Computed values

PBE0@PBE run on monoclinic Ge3 N8 Pb1 Si2 (space group Pm) finished: computed Eg^dir = 3.161 eV
DFT (PBE) run on TiSi2O6 (space group C222), on the lattice of GeSi2O6 finished: computed Eg^dir = 4.361 eV